DFT results

Task: estimate the r2SCAN+rVV10//rev-vdW-DF2 result for SiClCH₃* -> SiCH₃* + Cl* on δ-Ni₂Si(100) with Ni termination, in the b < a < c setting (remark: not checked against measurements).
Answer: energy of reaction with all species adsorbed separately -0.19 eV

Q: What does RPBE on r2SCAN geometries give for a recoiling Ge atom in SiGe [F-43m] (bonded to 4 Si, 144-atom cell at 0 K, kicked about 3° off [111], 68° from pointing at a bonded neighbour, on a line that passes 2.1 Å from the Si atom 4.1 Å ahead, one trajectory after a recoil of 13.1 eV) (remark: not checked against measurements)?
A: The highest potential energy of any trajectory frame, referenced to the ideal crystal is 8.71 eV.

Q: What does transition-state theory on optB88-vdW//r2SCAN+rVV10 give for the reaction O-H* + HfCpCl3 → O-Hf(C5H5)Cl2* + HCl (HfCpCl3 = trichloro(cyclopentadienyl)hafnium) at a full inhibitor layer of (dimethylamino)trimethylsilane (bound by SiMe3(NMe2) + H* → SiC3H9* + C2H7N; 2.8 per nm²), less one molecule per cell, on non-crystalline SiO₂ with 4.1 surface OH groups per square nanometer (1.45 nm² supercell, gas pressure 10 Pa) (remark: not checked against measurements; one patch of a glass that a learned potential made; the slab has a lower form; with estimated vibrations)?
A: The Arrhenius activation energy Ea with the adsorbed state as initial state, T = 250 °C is 0.67 eV, the decadic logarithm of the rate coefficient in s⁻¹ for reaction out of the adsorbed state at 250 °C is 5.5, the log10 of the back-reaction rate constant in s⁻¹ at 250 °C is 10.0, the Ea for desorption of the gaseous product (Arrhenius, 250 °C) is 0.17 eV, the log10(k_des/s⁻¹) of the gaseous product at 250 °C is 12.9 and the log10 of the reactive sticking probability at 250 °C is -4.0.

Task: estimate the transition-state theory on HSE06-D3(BJ)//r2SCAN+rVV10 result for the reaction Si-H* + HfCl4 → Si-HfCl3* + HCl on H-terminated Si(100)-(2×1), one H per surface dimer atom (1.18 nm² supercell, gas pressure 10 Pa) (remark: r2SCAN+rVV10 missed its lab check on sticking probabilities; with estimated vibrations).
Answer: log10 of the net rate per site in s⁻¹ at 150 °C, for this reaction in the absence of competing ones -12.3, log10 of the net rate per site in s⁻¹ at 250 °C, for this reaction in the absence of competing ones -10.0, log10 of the net rate per site in s⁻¹ at 350 °C, for this reaction in the absence of competing ones -8.5 and log10 of the net rate per site in s⁻¹ at 450 °C, for this reaction in the absence of competing ones -7.3

Task: estimate the LDA + Kubo-Greenwood on PBEsol geometries result for a random distribution of Cu on the Al sublattice of copper dialuminide [I4/mcm] (6.2 defects per 100 lattice sites, i.e. 9% of the Al sublattice, static lattice, directionally averaged) (remark: not checked against measurements).
Answer: residual (zero-temperature) resistivity 10.3 micro-ohm cm and ratio of residual resistivity ρ0 to defect content 1.7 μΩ cm per % of sites

Task: estimate the r2SCAN+rVV10 result for the reaction SiH2Cl2(g) → SiH2Cl* + Cl* (dissociative adsorption) at two neighbouring top atoms (bare C and bare C) on otherwise H-covered 4H-SiC(000-1) (0.98 nm² cell).
Answer: ΔZPE_ads before reaction 0.01 eV and zero-point energy correction to the reaction energy from the separated reactants to the product 0.06 eV

Q: What does r2SCAN+rVV10 give for a Br atom (bonded to H, and to Ru of the surface) of intact adsorbed HBr on clean (110)-oriented RuAl surface (at a coverage of 1.00/nm²) (remark: at best metastable, as a reacted form is lower)?
A: The bonded Br–H distance is 1.44 angstrom, the length of the Br-Ru bond to the substrate is 2.63 angstrom and the vertical offset Δz from the highest non-H atom of the pre-adsorption surface is 2.7 angstrom.

Q: What does HSE06 on r2SCAN geometries give for Sb-doped Ge (Fd-3m, 3.4×10²⁰ cm⁻³, 0.781 at.% substitutional Sb) (non-SOC calculation, ordered array of neutral impurities, host at its undoped r2SCAN lattice constants, conduction band edge defined at L) (remark: not checked against measurements)?
A: The doped-to-undoped band velocity ratio at the Fermi surface, corrected for supercell band folding is 1, the unfolded spectral weight at the Fermi level is 99 %, the Sb-derived fraction of the band at the Fermi level EF is 2.1 % and the projected weight of the undoped band on the atom to be replaced, at the Fermi surface is 0.8 %.

Q: What does r²SCAN give for the V_Ti defect in titanium trialuminide [I4/mmm] (Al3Ti-type structure) (remark: not checked against measurements)?
A: The migration volume in the basal plane is 1.8 Å3, the effective attempt frequency from the Vineyard formula, within the basal plane is 70 THz and the modulus of the saddle-point imaginary phonon frequency for migration perpendicular to the c axis is 3.6 THz.

Task: estimate the LAK on r2SCAN geometries result for an O atom (bonded to 1 In, 1 Ga and 1 Zn; 2.81 Å from the defect) at an O vacancy holding one H (charge -1; as H on metal; the missing O was bonded to 2 Ga and 1 Zn; nearest metals Ga at 1.8 Å, Zn at 1.9 Å, Ga at 2.7 Å, Ga at 3.1 Å and Ga at 3.4 Å) in amorphous In-Ga-Zn oxide (In:Ga:Zn = 1:1:4) (remark: such values missed their lab check; a learned potential made the glass; it may ionize in a larger cell; metals trap two of the electrons, and in HSE06 such forms are almost never as stable as charge +1).
Answer: C_Q(¹⁷O) -2.85 MHz

Q: What does r²SCAN give for an In atom (bonded to 4 O at 2.02 to 2.13 Å) in amorphous In-Ga-O with In:Ga = 1:2 (quenched, defect-free, sample ID 1) (remark: such values missed their lab check, which had only other elements; a learned potential made the glass; the sign means little, as η is near 1)?
A: The ¹¹⁵In nuclear quadrupole coupling constant (C_Q) is 262 MHz and the quadrupolar asymmetry parameter ηQ is 0.92.

Q: What does RPBE//rev-vdW-DF2 give for an adlayer of atomic Al on Co(0001) (0.85 nm² cell) (remark: not checked against measurements)?
A: The average formation energy per adsorbate with respect to solid Al, 1.2 adsorbates/nm² is 0.01 eV, the average formation energy per adsorbate with respect to solid Al, 9.4 adsorbates/nm² is -0.51 eV, the average formation energy per adsorbate with respect to solid Al, 11.8 adsorbates/nm² is -0.54 eV, the average formation energy per adsorbate with respect to solid Al, 14.1 adsorbates/nm² is -0.53 eV, the average formation energy per adsorbate with respect to solid Al, 15.3 adsorbates/nm² is -0.50 eV and the average formation energy per adsorbate with respect to solid Al, 18.8 adsorbates/nm² is -0.13 eV.

Task: estimate the LDA on r2SCAN+rVV10 geometries result for a tetragonal P4mm PbTiO₃(001) ferroelectric capacitor with Pt(001) electrodes under short-circuit boundary conditions (17 cation planes with TiO₂ outermost, ε_biaxial = -3%, Pt in the fcc structure strained to the film's in-plane cell, sharp-interface monodomain model) (remark: the same calculation in r2SCAN+rVV10 missed its lab check; includes any change in the interface's bonding).
Answer: change in electron Schottky barrier height on polarization reversal (P away from minus toward the electrode) -0.24 eV

Task: estimate the B2GP-PLYP-D3(BJ)//ωB97X-D3(BJ) result for the gas-phase dissociative ionization e⁻ + Mo(CO)5(N2) → Mo(CO)4(N2)⁺ + CO + 2 e⁻ (remark: not checked against measurements).
Answer: thermochemical onset at 0 K 9.94 eV

Q: What does ωB97M-V/SMD//B3LYP-D4 give for aqueous-phase rupture of the Ti–N linkage in Ti(OH)₃-NH₂, a molecular model of surface-oxidised titanium nitride, by HF together with H₃O⁺ (extra explicit H2O: 3, etchant: 1 mol/L, preassociated, pathway: metal binds incoming ligand first) (remark: this method missed its lab check; includes the metal's uptake of water; the metal may hold too few waters)?
A: The electronic energy of the pre-reaction complex with respect to the separated reactants is -132.7 kJ/mol, the relative electronic energy of TS1 (Ti–F formation and 2 H transfers, separated reactants taken as zero) is -99.4 kJ/mol, the electronic energy of the pre-cleavage intermediate bearing a new non-water ligand on the metal, referenced to the free reactants is -168.4 kJ/mol, the electronic energy of the second transition state (Ti–N bond breaking with hydrogen transfer) with respect to the isolated reactants is -120.4 kJ/mol and the electronic energy change from the isolated reactants to the product complex is -167.2 kJ/mol.

Q: What does HSE give for N on O's site with added H near the interface of amorphous Al2O3 on amorphous InGaZn4O7 (6.4 Å into the amorphous InGaZn4O7 from interface 1) (remark: one site in one model)?
A: The M_tot (spin) for charge state +1 is 1 Bohr magnetons and the largest Hirshfeld atomic magnetic moment, on N, in charge state +1 is 0.65 Bohr magnetons.